## monoclinic ZrO2 in P21/c, F on O's site next to Sc on Zr's site, charge +1, spin 1/2, on the O site with 3 Zr at a mean 2.09 Å, about C1 symmetry
PBEsol on HSE06 geometries results
total fluorine spin population: 0.01 electrons
total oxygen spin population: 1.05 electrons
total scandium spin population: -0.01 electrons
total zirconium spin population: -0.05 electrons